DFT results

formula  case  functional  remark  mean phonon-defect scattering rate (2 THz) [ns⁻¹]  mean phonon-defect scattering rate (3 THz) [ns⁻¹]  mean phonon-defect scattering rate (4 THz) [ns⁻¹]  mean phonon-defect scattering rate (6 THz) [ns⁻¹]  mean phonon-defect scattering rate (8 THz) [ns⁻¹]  mean phonon-defect scattering rate (12 THz) [ns⁻¹]
2H-aluminium nitride  chlorine incorporated on the nitrogen sublattice, 1E20 defects/cc, defect charge +2, free-carrier scattering off  r2SCAN + T-matrix and Boltzmann transport  this method missed its lab check on dopants that give free carriers; the defect's scattering is probably a little low  0.27  2.0  14  180  140  130